Simulation summary

the reaction SiH2Cl2* → SiHCl2* + H* on Si-terminated IrSi(011) (axes b < a < c) precovered with 4.4 PF3 per nm², 1.57 nm² cell by harmonic transition-state theory on RPBE//rev-vdW-DF2 (remark: the reactant is unbound in this method, so this means little) => log10 kf(200 °C) in s⁻¹ -5.5, log10 kf(300 °C) in s⁻¹ -2.6, log10 kf(400 °C) in s⁻¹ -0.6